DFT results

Q: What does PBEsol, with the gap widened to HSE06's give for orthorhombic SrZnO₂ (space group Pnma, No. 62)?
A: The high-frequency dielectric constant with the band gap corrected to the HSE06 value is 3.7 and the static dielectric constant ε_0 with a scissor correction to the HSE06 gap is 14.4.

Q: What does a fit to the RPA's screening (on r2SCAN's bands) give for rhombohedral YInSe₃ (space group R3m, No. 160)?
A: The inverse screening length μ is 1.19 Å⁻¹.

Q: What does DFT-r2SCAN give for the (100) α-SrSiO₃ surface (space group C2/c, No. 15)?
A: The surface energy σ is 0.9 J m-2.

Q: What does phonons alone in PBEsol, with the spins held in order, at 300 K give for orthorhombic Mn₂Co₃Si (space group Cmmm, No. 65)?
A: The resistivity due to electron-phonon scattering at 300 K is 31.38 micro-ohm cm.

Task: estimate the DFT-r2SCAN result for monoclinic MnMo₂S₄ (space group C2/m, No. 12).
Answer: density 5.20 g/cm³, energy above the lowest-energy combination of other phases 40 meV per atom and atomization energy per atom 4.67 eV atom⁻¹

Q: What does r2SCAN+rVV10 give for the (100) monoclinic Tl₂PbZrSe₄ surface (space group C2/c, No. 15)?
A: The IP is 4.2 eV.

As measured, Rh (fcc, Fm-3m) has a work function of 4.98 eV (298 K).
Task: estimate the DFT-r2SCAN result for the (331) fcc Rh surface.
Answer: work function φ 4.7 eV

Q: What does DFT-HSE06 give for orthorhombic BaGe₂O₅ (space group Cmce, No. 64) (temperature: 300)?
A: The highest principal lattice thermal conductivity at 300 K from the Peierls–Boltzmann equation with the HSE06 hybrid functional is 5.67 W m-1 K-1, the directionally averaged lattice thermal conductivity κ_L of the isotopically pure crystal at 300 K from the HSE06 phonon BTE is 4.12 W m-1 K-1, the HSE06-BTE ratio of four-phonon to total scattering for heat-conducting modes at T = 300 K is 6.7 %, the κ-weighted median phonon MFP (HSE06, BTE, 300 K) is 29.6 nm, the κ_L along a at 300 K (HSE06, BTE) is 5.67 W m-1 K-1 and the b-axis lattice thermal conductivity at 300 K (HSE06, phonon BTE) is 4.56 W m-1 K-1.

Task: estimate the DFT-r2SCAN result for orthorhombic Ti₃PN (space group Cmcm, No. 63).
Answer: net spin moment 0.0 μB per atom

Task: estimate the DFT-r2SCAN result for the (121) orthorhombic Ca₃SiO surface (space group Pnma, No. 62).
Answer: surface energy σ 0.9 J m-2

Q: What does DFT-PBEsol give for triclinic MgPd₇Au₄ (space group P1̄, No. 2)?
A: The atomic volume is 15 Å³ per atom.

Q: What does Boltzmann equation in r2SCAN+rVV10 give for In2SnTe (space group I-42d)?
A: The proportion of κ_L due to wave-like phonon tunnelling at 300 K (Boltzmann equation, r2SCAN) is 2.47 %, the lattice thermal conductivity anisotropy κ_max/κ_min at 300 K (dispersion-corrected r2SCAN) is 1.13, the lattice thermal conductivity along the least conductive direction at 300 K (dispersion-corrected r2SCAN) is 3.66 W m-1 K-1, the mean fractional phonon linewidth ⟨Γ/ω⟩ at T = 300 K from vdW-corrected r²SCAN is 2.0 % and the lattice thermal conductivity (κ_xx + κ_yy + κ_zz)/3 at 300 K (r2SCAN, BTE) is 3.97 W m-1 K-1.

Q: What does r2SCAN, with independent particles give for cubic Ti₄O₃N (space group Pm3̄m, No. 221)?
A: The k_film(193 nm) is 0.90, the film n at 193 nm is 2.16 and the thickness needed to block 193 nm light to OD 3 is 116 nm.

Q: What does DFT-r2SCAN give for the (110) triclinic K₄ThO₄ surface (space group P1̄, No. 2) (remark: perhaps lowered by a distortion)?
A: The surface energy σ is 0.3 J m-2.

Task: estimate the DFT-r2SCAN result for the (121) orthorhombic SrAg₂In₅ surface (space group Immm, No. 71).
Answer: work function φ 3.9 eV

Q: What does DFT-HSE06 give for monoclinic Ba₂Ag₂Te₃ (space group C2/m, No. 12)?
A: The calculated minimum vertical gap between the valence and conduction bands is 2.07 eV.